Simulation summary

the gas-phase reaction SiI3OCH(CH2N(CH3)2)(CH3) → SiI2OCH(CH2N(CH3)2)(CH3) + I | a collision-limit estimate on PBE0-D3(BJ) with Lindemann falloff (remark: not checked against measurements) | log10 of the upper-bound rate coefficient in s⁻¹ (300 °C, 100 Pa N₂ buffer gas) -5.5
Li₃Au [Fm-3m], at the r2SCAN equilibrium geometry | LAK + Boltzmann transport with a constant mean free path (remark: not checked against measurements; the lattice has imaginary phonons at 295 K in one or more functionals) | transverse orbital magnetoresistance Δρ/ρ at Bλ = 100 T nm (averaged over three axes) 0.65 % | transverse orbital magnetoresistance Δρ/ρ at Bλ = 1000 T nm (averaged over three axes) 20 % | relative resistivity change from orbital motion in a longitudinal magnetic field, averaged over three axes at Bℓ = 100 T nm 0.19 % | relative resistivity change from orbital motion in a longitudinal magnetic field, averaged over three axes at Bℓ = 1000 T nm 9.7 %